DFT results

Within an optimally tuned hybrid (PBE-based, with a spin-orbit correction), tetragonal scheelite BiVO4 (space group I41/a, tetragonal) is found to have an offset of the lowest direct gap above the band gap, calculated with the optimally tuned hybrid of 0.08 eV. Ta11PdSi24 (space group C2, monoclinic) was studied in r2SCAN, where its B0 equals 191 GPa. DyCuOSe (space group P4/nmm, tetragonal) was studied in HSE06, where its volume per atom equals 16 A^3/atom. Ag2MgSiO4 (space group I-4) was studied in HSE06, where its electron Fermi-surface complexity factor calculated with the HSE06 hybrid functional equals 1, its minimum eigenvalue of the electron effective mass tensor at the HSE06 level equals 0.39 m₀, its HSE06 conduction-band effective mass in the heavy-mass direction equals 0.44 m₀, its assured Nv*K* for electrons (HSE06) equals 1, its assured conduction-band density of states effective mass at the HSE06 level equals 0.40 m₀ and its minimum vertical separation between the two lowest conduction bands near the CBM (HSE06, up to 5 eV) equals 4.47 eV. Within r²SCAN+rVV10, the (107) surface of Ni4Pt5 (space group I4/mmm, tetragonal) is found to have a γ_surf of 2.3 J m-2. Li2Mn2Si4O11 (space group P-1, triclinic) was studied in r²SCAN+U, where its theoretical electronic band gap equals 3.5 eV. Within r2SCAN, Mg2GeS4 (space group Pnma) is found to have a volume per atom of 21 A^3/atom. The (103) surface of Ce4Pd3Sb8 (space group P-4m2) was studied in r2SCAN, where its γ_surf equals 0.8 J m-2. Within r2SCAN, the (10-1) surface of Sc6Cu2O (space group P21/c, monoclinic) is found to have an electron work function of 2.7 eV. chalcopyrite BeGeAs2 was studied in r²SCANh, where its magnetic moment equals 0.0 μ_B/atom. Sc8CS4 (space group R-3m, rhombohedral) was studied in r2SCAN, where its volumetric mass density equals 3.36 g/cc, its energy above the convex hull of competing phases equals 34 meV/atom, its cohesive energy Ec equals 5.42 eV atom⁻¹ and its Fermi-level density of states equals 0.43 per eV per atom. Within r²SCAN+U+rVV10, the (001) surface of Sr2MgTeO6 (space group I4/m, tetragonal) is found to have a γ_surf of 1.7 J m-2. CuBe2GaTe4 (space group I-42m, tetragonal) was studied in r²SCAN+rVV10, where its formation energy from the elements equals -0.4 eV atom⁻¹. Within r²SCAN+rVV10, Zn4SeS3 (space group P-43m, cubic) is found to have a volume per atom of 20 A^3/atom. Within r2SCAN, the (11-21) surface of Hf2Ta2Al3 (space group P6/mmm, hexagonal) is found to have an electron work function of 4.2 eV. Within r²SCAN+rVV10, BiGaTe2 (space group R-3m, rhombohedral) is found to have a formation energy from the elements of -0.2 eV atom⁻¹. Within r²SCAN+rVV10, BaSbTe3 (space group P212121) is found to have a theoretical electronic band gap of 0.5 eV. Within RPBE, the (110) surface of B2 RuAl (space group Pm-3m, cubic) is found to have an adsorption energy of atomic carbon at the GGA-RPBE level of 1.47 eV. Within r2SCAN, Ta3Al (space group Pm-3n, cubic) is found to have a volume per atom of 17 A^3/atom. La(CN2)Cl (space group P21/m) was studied in HSE06, where its theoretical electronic band gap equals 4.7 eV. Within vdW-DF3-opt2, the (01-11) surface of SnTe2 (space group P-3m1, trigonal) is found to have an electron work function of 5.0 eV. Within r2SCAN, the (102) surface of Hf3Zr2Si4 (space group P21/c, monoclinic) is found to have an electron work function of 3.9 eV. Within the study of doping limits (r²SCAN, against HSE06's band edges), SrGaSbO5 (space group C2/c, monoclinic) is found to have an n-type dopability limit below the conduction-band minimum (CBM) of -0.18 eV and a p-type doping limit relative to the valence band maximum of 1.28 eV. CaZrSb (space group I4/mmm, tetragonal) was studied in derived from r²SCAN, and from the RPA on the lowest face (on RPBE's orbitals, with r²SCAN's relaxation), where its shear modulus × atomic spacing / surface energy (RPA) equals 18.1.